## intergranular diffusion of Zr along the Σ5 (210)[001] symmetrical tilt boundary in fcc Al
PBEsol results
remark: the same calculation in r2SCAN missed its lab check
Em of the Zr–vacancy complex on Al sites, ∥ [001]: 0.93 eV
Em of the Zr–vacancy complex on Al sites, ∥ [1-20]: 1.24 eV
diffusion barrier of the Zr interstitial or interstitialcy along [001]: 1.13 eV